DFT results

| compound | symmetry | system | method | remark | transverse orbital magnetoresistance Δρ/ρ (averaged over three axes, with field times mean free path at 100 T nm) [%] | transverse orbital magnetoresistance Δρ/ρ (averaged over three axes, with field times mean free path at 1000 T nm) [%] | longitudinal orbital magnetoresistance Δρ/ρ (averaged over three axes, with field times mean free path at 100 T nm) [%] | longitudinal orbital magnetoresistance Δρ/ρ (averaged over three axes, with field times mean free path at 1000 T nm) [%] |
|---|---|---|---|---|---|---|---|---|
| C49 HfGe₂ | - | r2SCAN-relaxed structure, c < a < b | r2SCAN + spin-orbit coupling + Boltzmann transport with a constant mean free path | not checked against measurements | 2.8 | 76 | 1.7 | 36 |
| LuPtAl | Pnma, orthorhombic | geometry optimized at the r²SCAN level, axis convention b < a < c | HSE06 + Boltzmann transport with a constant mean free path | not checked against measurements | 1.9 | 40 | 0.61 | 9.1 |
| Lu₅Si₃C | P6₃/mcm, hexagonal | relaxed using the r2SCAN functional | LAK + Boltzmann transport with a constant mean free path | not checked against measurements | 2.5 | 50 | 1.3 | 20 |
| Y5Ge3C | P63/mcm | r2SCAN structure | r2SCAN + spin-orbit coupling + Boltzmann transport with a constant mean free path | not checked against measurements | 2.9 | 69 | 1.5 | 26 |
| LaRu₂Ge₂ | I4/mmm, tetragonal | relaxed using the r2SCAN functional | r2SCAN + Boltzmann transport with a constant mean free path | not checked against measurements | 0.52 | 19 | 0.15 | 2.9 |
| Zr₂Ni₂Sn | P4₂/mnm, tetragonal | relaxed using the r2SCAN functional | r2SCAN + Boltzmann transport with a constant mean free path | not checked against measurements | 3.0 | 84 | 1.1 | 19 |
| ScSn₂ | I4₁/amd, tetragonal | relaxed using the r2SCAN functional | PBEsol + Boltzmann transport with a constant mean free path | not checked against measurements | 4.4 | 89 | 1.8 | 24 |
| tetragonal Pt₃Al | P4/mbm, tetragonal | relaxed using the r2SCAN functional | LAK + Boltzmann transport with a constant mean free path | not checked against measurements | 2.7 | 56 | 1.5 | 23 |
| CaPtAl | Pnma, orthorhombic | geometry optimized at the r²SCAN level, axis convention b < a < c | r2SCAN + spin-orbit coupling + Boltzmann transport with a constant mean free path | not checked against measurements | 2.8 | 82 | 1.1 | 24 |
| MgPt₅P | P4/mmm, tetragonal | relaxed using the r2SCAN functional | r2SCAN + Boltzmann transport with a constant mean free path | not checked against measurements | 1.3 | 29 | 0.36 | 12 |
| CuNbTe₂ | P2₁/m, monoclinic | geometry optimized at the r²SCAN level, axis convention b < a < c | r2SCAN + Boltzmann transport with a constant mean free path | not checked against measurements | 2.0 | 55 | 0.98 | 23 |
| FeSi-type ReSi | - | relaxed using the r2SCAN functional | r2SCAN + Boltzmann transport with a constant mean free path | not checked against measurements | 0.52 | 25 | 0.16 | 7.8 |